DFT results

the reaction Ru(C2H5)Cp(CO)2* + O* → Ru(cyclo[CCHCHCHCH])(C2H5)(CO)2* + OH* on Ru(10-11) | harmonic transition-state theory on RPBE//rev-vdW-DF2 (remark: a ligand is bound by another atom than usual; an adsorbate's ring lies on the surface, and has nearly left its metal) | log10 of the reverse rate constant in s⁻¹ at 300 °C, per site at unit coverages: -3.1
SiH4(ads) → SiH3(ads) + H(ads) on acetylacetonate-covered Mo(110) (1.7 ligands/nm²), 1.75 nm² cell, acac: acetylacetonate | harmonic transition-state theory on optB88-vdW//rev-vdW-DF2 (remark: the same calculation in rev-vdW-DF2 missed its lab check on clean surfaces' barriers; an adsorbed state may be short-lived; the search may have missed a lower arrangement of the layer; no saddle, as the path falls straight to the products) | log10 of the reverse rate constant in s⁻¹ at 300 °C, per site at unit coverages: 6.8
the reaction NH3* → NH2* + H* on Ir(211) precovered with 14.6 F per nm², 1.09 nm² cell | harmonic transition-state theory on r2SCAN+rVV10//rev-vdW-DF2 (remark: the same calculation in rev-vdW-DF2 missed its lab check on clean surfaces' barriers; the layer rearranges into a lower form than its reference; the layer rearranges into a higher form than its reference, and a lower one may exist; the layer has a lower arrangement that the search missed; the barrier may be too high, as the path starts above the reactants' lowest state; the surface itself rearranges) | log10 of the reverse rate constant in s⁻¹ at 300 °C, per site at unit coverages: 1.4
reaction Rh(C2H4)2(Cp)* + O* → Rh(C2H4)2* + cyclo[CH(O)CHCHCHCH]* on Rh(100) | harmonic transition-state theory on r2SCAN+rVV10//rev-vdW-DF2 (remark: the same calculation in rev-vdW-DF2 missed its lab check on barriers; the saddle is only one stage's, and another may be higher; DFT didn't follow the whole path) | log10 of the reverse rate constant in s⁻¹ at 300 °C, per site at unit coverages: -2.4
SiH2I2* → SiHI2* + H* on Co/Si-terminated CoSi(100) with 1.9 (EtCp) per nm² already adsorbed, in-plane cell area 1.56 nm² | harmonic transition-state theory on optB88-vdW//rev-vdW-DF2 (remark: the same calculation in rev-vdW-DF2 missed its lab check on clean surfaces' barriers) | log10 of the reverse rate constant in s⁻¹ at 300 °C, per site at unit coverages: 9.9 | log10(s_r) at 300 °C, with s_r the reactive sticking coefficient without blocking by the layer: 0.0